Simulation summary

Q: What does r2SCAN+U give for Cr5 O10 V1 [P1]?
A: The volume per atom is 10.0 Å³ per atom.

Task: estimate the r2SCAN+rVV10 result for Bi4 Ge1 Hg2 [Pm].
Answer: ΔH_f 0.04 eV/atom